Simulation summary

Compound, Space group, Case, Method, Remark, Energy of formation [eV]
HfZrTi2O8, P2, "neutral Cu interstitial (Cu_{i}), 36-atom simulation cell, with respect to the elemental phases", PET-OMat-S (machine-learned potential), -, 2.05
In3GaSe3S, P3m1, "neutral native Ga interstitial (Ga_{i}), 32-atom simulation cell, with respect to the elemental phases", r²SCAN+D3(BJ), -, 1.71
GeSi2N4, P21/m, "neutral native Si interstitial (Si_{i}), 28-atom simulation cell, with respect to the elemental phases", DFT-PBEsol, -, 3.45
SnSi5C6, P3m1, "neutral vacancy on the Si sublattice (V_{Si}) (site 2 of 5), 36-atom simulation cell, with respect to the elemental phases", PET-OMat-S (machine-learned potential), -, 6.95
InGaPAs, P3m1, "neutral Ga-on-In antisite (Ga_{In}), 36-atom simulation cell, with respect to the elemental phases", PET-OMat-S (machine-learned potential), -, -0.42
HfZrO4, P21/m, "neutral Hf vacancy, 24-atom cell, from the pure elements", RPBE, doubtful: it includes the strain energy of another functional's geometry, 13.47
MgCdZn4O6, P1, "neutral vacancy on the Zn sublattice (V_{Zn}) (site 2 of 4), 24-atom simulation cell, with respect to the elemental phases", SevenNet-0+D3(BJ) (machine-learned potential), -, 5.71
hexagonal diamond Si, -, "neutral Li interstitial (Li_{i}), 36-atom simulation cell, with respect to the elemental phases", PET-MAD-S 1.6 (machine-learned potential), -, -0.36
alpha-quartz SiO2, -, "neutral vacancy on the Si sublattice (V_{Si}), 27-atom cell, Si-rich growth conditions", PBEsol+D3, doubtful: it includes the strain energy of another functional's geometry, 16.14
Hf3ZrO8, Pmm2, "neutral vacancy on the O sublattice (V_{O}) (site 3 of 6), 24-atom simulation cell, with respect to the elemental phases", DFT-PBEsol, -, 6.07
HfTiN, Pmn21, "neutral native N interstitial (N_{i}), 24-atom simulation cell, with respect to the elemental phases", DFT-PBE, -, -2.64
Ga2SeS, -, "neutral vacancy on the S sublattice (V_{S}) in a sheet, 32-atom simulation cell, with respect to the elemental phases", PBE+D3, doubtful: it includes the strain energy of another functional's geometry, 2.88